{"compound": "Hf2Ge", "space_group": "I4/mcm", "system": "K on the Hf site (KHf), 1 in 16", "method": "r2SCAN+SOC", "remark": "doubtful: it includes the strain energy of another functional's geometry", "substitution energy [eV]": 5.3}
{"compound": "beta-Ga2O3", "space_group": "C2/m", "system": "Zr substituting for Ga (4-fold site), 1 in 12", "method": "r²SCAN", "remark": "doubtful", "substitution energy [eV]": -1.3}
{"compound": "InGa3Te3Se", "space_group": "P3m1", "system": "Bi on the Se site (BiSe), 1 in 4", "method": "rev-vdW-DF2", "remark": "doubtful", "substitution energy [eV]": 1.7}
{"compound": "ZrSSe", "space_group": "Pm", "system": "Ta on the Zr site (TaZr) (next to 4 S and 2 Se), 1 in 8", "method": "r2SCAN+D3(BJ)-ATM", "substitution energy [eV]": 2.3}
{"compound": "A15 Ti3Au", "system": "Hf on the Au site (HfAu), 1 in 8", "method": "GAM", "remark": "doubtful: it includes the strain energy of another functional's geometry", "substitution energy [eV]": 1.5}
{"compound": "Zr4MnRh3", "space_group": "P4/mmm", "system": "Hf substituting for Zr (8-fold site), 1 in 16", "method": "vdW-DF-C09", "remark": "doubtful: it includes the strain energy of another functional's geometry", "substitution energy [eV]": -0.2}
{"compound": "L12 FePt3", "space_group": "Pm-3m", "system": "Si on the Fe site (SiFe), 1 in 8", "method": "LDA", "remark": "not the ground state", "substitution energy [eV]": -0.8}
{"compound": "ScZn2Ge", "space_group": "P4/mmm", "system": "Si on the Ge site (SiGe), 1 in 8", "method": "HSE06", "substitution energy [eV]": 0.2}
{"compound": "clinopyroxene MgGeO3", "space_group": "C2/c", "system": "Pt substituting for Mg (site 1 of 2), 1 in 8", "method": "r²SCAN", "substitution energy [eV]": 7.9}
{"compound": "monoclinic tungsten trioxide", "space_group": "P21/c", "system": "Pb on the W site (PbW) (site 2 of 2), 1 in 8", "method": "vdW-DF-cx", "remark": "doubtful: it includes the strain energy of another functional's geometry", "substitution energy [eV]": 9.9}
{"compound": "Mg2ZrPt3", "space_group": "P4/mmm", "system": "Hf on the Zr site (HfZr), 1 in 4", "method": "MACE-MPA-0 (machine-learned potential)", "substitution energy [eV]": -0.2}
{"compound": "γ-InSe", "space_group": "R3m", "system": "Fe substituting for Se (site 1 of 2), 1 in 14", "method": "SevenNet-l3i5 (machine-learned potential)", "remark": "doubtful: it includes the strain energy of another functional's geometry", "substitution energy [eV]": 3.4}